Calculated properties

At the r²SCAN+rVV10 level, monoclinic CuSi2P3 (space group Cc) shows a crystal density of 3.32 g cm⁻³, an energy above the convex hull of competing phases of -103 meV per atom and an energy of cohesion of 4.34 eV per atom.

At the r2SCAN level, tetragonal Zn3Ni12Cr (space group P4/mmm) shows a total magnetic moment per atom of 0.2 μ_B/atom.

According to r2SCAN, the (100) surface plane of tetragonal ZnVNb4Sb2 (space group I4/mcm) has a surface formation energy of 1.7 J/m2.

At the r2SCAN level, tetragonal Zn3MgTe4 (space group I-42m) shows a K0 of 46 GPa.